Calculated properties

We ran MACE-MPA-0 (machine-learned potential) on the Pt-Co compound PtCo₃ [Cmmm] and found that its V/N is 12.4 Å^3/atom.
When YAlO₃ (yttrium orthoaluminate) [R3̄c] is calculated with PBEsol (remark: doubtful: the cell is unstable against strain in DFT), the c11 is 133.0 GPa, the c12 is 415.3 GPa, the c13 is 95.65 GPa, the c33 is 371.2 GPa and the c44 is 107.7 GPa.
We ran r²SCAN on Ti₂ZrNbSi₈ (titanium zirconium niobium silicide) [Cm] and found that its formation enthalpy is -0.53 eV atom⁻¹.
We ran r²SCAN on a Ba_Ac center (8-fold site) in LiAc₄HgGe₂ (lithium actinium mercury germanide) [R3̄m] (x_Ba = 6.25%) and found that its density of states N(E) averaged over approximately EF ± 0.4 eV is 0.781 states/eV per atom.